amorphous InGaZnO4 of low density (4.75 g/cm³), O atom (bonded to 2 In and 1 Ga; 3.97 Å from the defect) at interstitial H (charge -1; as a hydroxyl; nearest metals Zn at 2.4 Å, In at 2.7 Å, Ga at 3.0 Å, Zn at 3.4 Å and Zn at 4.0 Å) by LAK on r2SCAN geometries (remark: such values missed their lab check; a learned potential made the glass; metals trap two of the electrons, and in HSE06 such forms are almost never as stable as charge +1; includes a lasting rearrangement of the glass) -> ¹⁷O C_Q 3.60 MHz